At the transition-state theory with Eckart tunneling on r²SCAN-D4//ωB97X-D3(BJ) level, the gas-phase protolysis Si(CH3)3(N(CH3)2) + CH3SH → Si(CH3)2(N(CH3)2)(SCH3) + CH4 (remark: the same calculation in ωB97M-V missed its lab check on rates) shows a log10 of the high-pressure-limit rate constant (cm³ molecule⁻¹ s⁻¹) at 100 °C of -41.2, a log10 of the high-pressure-limit rate constant (cm³ molecule⁻¹ s⁻¹) at 200 °C of -35.8, a log10 of the high-pressure-limit rate constant (cm³ molecule⁻¹ s⁻¹) at 300 °C of -32.2 and a log10 of the high-pressure-limit rate constant (cm³ molecule⁻¹ s⁻¹) at 400 °C of -29.7.

According to transition-state theory with Eckart tunneling on PBE0-D3(BJ)//ωB97X-D3(BJ), the gas-phase ligand exchange MoO2(CH3)Br + Al(CH3)3 → MoO2(CH3)2 + Al(CH3)2Br (remark: not checked against measurements; a lower saddle may exist; overstated, as the saddle lies below the reactants) has a log10 of the high-pressure-limit rate constant (cm³ molecule⁻¹ s⁻¹) at 100 °C of -10.8, a log10 of the high-pressure-limit rate constant (cm³ molecule⁻¹ s⁻¹) at 200 °C of -11.9, a log10 of the high-pressure-limit rate constant (cm³ molecule⁻¹ s⁻¹) at 300 °C of -12.6 and a log10 of the high-pressure-limit rate constant (cm³ molecule⁻¹ s⁻¹) at 400 °C of -13.1.

At the transition-state theory with Eckart tunneling on PBE0-D3(BJ)//ωB97X-D3(BJ) level, the gas-phase protolysis Ti(CH3)2Cp2 + N2H4 → Ti(NH2NH)(CH3)2Cp + CpH (remark: the same calculation in ωB97M-V missed its lab check on rates) shows a log10 of the high-pressure-limit rate constant (cm³ molecule⁻¹ s⁻¹) at 100 °C of -23.6, a log10 of the high-pressure-limit rate constant (cm³ molecule⁻¹ s⁻¹) at 200 °C of -21.6, a log10 of the high-pressure-limit rate constant (cm³ molecule⁻¹ s⁻¹) at 300 °C of -20.3 and a log10 of the high-pressure-limit rate constant (cm³ molecule⁻¹ s⁻¹) at 400 °C of -19.3.

At the transition-state theory with Eckart tunneling on r²SCAN-D4//ωB97X-D3(BJ) level, the gas-phase addition VOCl3 + HI → V(OH)Cl3I (remark: not checked against measurements; may be far slower at low pressure) shows a log10 of the high-pressure-limit rate constant (cm³ molecule⁻¹ s⁻¹) at 100 °C of -23.6, a log10 of the high-pressure-limit rate constant (cm³ molecule⁻¹ s⁻¹) at 200 °C of -21.5, a log10 of the high-pressure-limit rate constant (cm³ molecule⁻¹ s⁻¹) at 300 °C of -20.0 and a log10 of the high-pressure-limit rate constant (cm³ molecule⁻¹ s⁻¹) at 400 °C of -19.0.